First-principles data

clean Ru(0001), tricarbonyl(trimethylenemethane)ruthenium adsorbed on a full inhibitor layer of 1,2-ethanedithiol (bound by ethanedithiol → C2H5S2* + ½ H2; 3.2 per nm²), cell footprint 1.57 nm², gas pressure set to 10 Pa by transition-state theory on rev-vdW-DF2//r2SCAN+rVV10 (remark: not checked against measurements; with estimated vibrations) => log10(equilibrium coverage) of the molecularly adsorbed species at 250 °C, as a fraction of sites and with reactions neglected -11.1
bare TiN(100), MoOCl4 adsorbed on a full inhibitor layer of 3-hexyne (bound by hexyne → C6H9* + ½ H2; 2.8 per nm²), less one molecule per cell,, 1.78 nm² cell, gas at 10 Pa by transition-state theory on rev-vdW-DF2//r2SCAN+rVV10 (remark: not checked against measurements; its electronic state is in doubt; with estimated vibrations) => log10(equilibrium coverage) of the molecularly adsorbed species at 400 °C, as a fraction of sites and with reactions neglected 0.0
bare Cu(111), HfCl4 adsorbed on a full inhibitor layer of isopropanol (bound by iPrOH → C3H7O* + ½ H2; 3.4 per nm²), less one molecule per cell,, 1.48 nm² cell, gas at 10 Pa by transition-state theory on optB88-vdW//r2SCAN+rVV10 (remark: not checked against measurements; with estimated vibrations) => log10(equilibrium coverage) of the molecularly adsorbed species at 250 °C, as a fraction of sites and with reactions neglected -5.6
bare W(110), tetrakis(dimethylamido)hafnium adsorbed on a full inhibitor layer of phenol (bound by phenol → C6H5O* + ½ H2; 2.7 per nm²), less one molecule per cell,, 1.48 nm² cell, gas at 10 Pa by transition-state theory on optB88-vdW//r2SCAN+rVV10 (remark: not checked against measurements; its electronic state is in doubt; with estimated vibrations) => log10(equilibrium coverage) of the molecularly adsorbed species at 250 °C, as a fraction of sites and with reactions neglected -5.1
clean amorphous HfO2, methoxo(methyl)bis(methylcyclopentadienyl)hafnium adsorbed, cell footprint 1.19 nm², gas pressure set to 10 Pa by transition-state theory on optB88-vdW//r2SCAN+rVV10 (remark: not checked against measurements; crowded by its periodic images; one patch of a glass that a learned potential made; the adsorbed molecule has a nearly broken bond) => log10(equilibrium coverage) of the molecularly adsorbed species at 250 °C, as a fraction of sites and with reactions neglected 0.0
amorphous SiO2 with 4.1 OH per nm², dicarbonyl(cyclopentadienyl)cobalt adsorbed on a full inhibitor layer of acetic acid (bound by AcOH + OH* → C2H3O2* + H2O; 3.4 per nm²), 1.45 nm² cell, gas at 10 Pa by transition-state theory on ωB97M-V//r2SCAN+rVV10 (remark: not checked against measurements; one patch of a glass that a learned potential made; the slab has a lower form; with estimated vibrations) => log10(equilibrium coverage) of the molecularly adsorbed species at 250 °C, as a fraction of sites and with reactions neglected -7.1
β-Si3N4(0001) with 6.0 OH and 6.0 NH per nm², trimethoxy(propyl)silane adsorbed, 1.50 nm² cell, gas at 10 Pa by transition-state theory on r2SCAN+rVV10 (remark: not checked against measurements; the slab has a lower form) => log10(equilibrium coverage) of the molecularly adsorbed species at 250 °C, as a fraction of sites and with reactions neglected -6.0
amorphous Al2O3 with 7.2 OH per nm², MoO2Cl2 adsorbed on a full inhibitor layer of (dimethylamino)dimethyl(octyl)silane (bound by SiMe2(nOct)(NMe2) + H* → SiC10H23* + C2H7N; 2.7 per nm²), 1.11 nm² cell, gas at 10 Pa by transition-state theory on HSE06-D3(BJ)//r2SCAN+rVV10 (remark: not checked against measurements; one patch of a glass that a learned potential made; the slab has a lower form; with estimated vibrations) => log10(equilibrium coverage) of the molecularly adsorbed species at 400 °C, as a fraction of sites and with reactions neglected -7.6
Si(100)-(2×1), with one H on each dimer atom, carrying the product of Si-H* + Mo(NMe2)4 → Si-Mo(NMe2)3* + HNMe2, H2 adsorbed, cell footprint 1.18 nm², gas pressure set to 10 Pa by transition-state theory on r2SCAN+rVV10 (remark: not checked against measurements; the precursor's own reaction is doubtful) => log10(equilibrium coverage) of the molecularly adsorbed species at 250 °C, as a fraction of sites and with reactions neglected -8.8
Si0.5Ge0.5(100), with OH on each dimer's Si and H on its Ge, on alternate sides of the row, MoF6 adsorbed, 1.22 nm² cell, gas at 10 Pa by transition-state theory on optB88-vdW//r2SCAN+rVV10 (remark: not checked against measurements; an electron probably moves on adsorption; one random arrangement of the alloy) => log10(equilibrium coverage) of the molecularly adsorbed species at 250 °C, as a fraction of sites and with reactions neglected -1.6
wurtzite CoO(0001) with 5.7 bridging OH per nm² (a model of cobalt's native oxide), carrying the product of Ru(dmbd)(CO)3 → Ru(dmbd)(CO)2* + CO, H2 adsorbed, cell footprint 1.40 nm², gas pressure set to 10 Pa by transition-state theory on optB88-vdW//r2SCAN+rVV10 (remark: not checked against measurements; this method nearly closes the oxide's gap) => log10(equilibrium coverage) of the molecularly adsorbed species at 250 °C, as a fraction of sites and with reactions neglected -7.7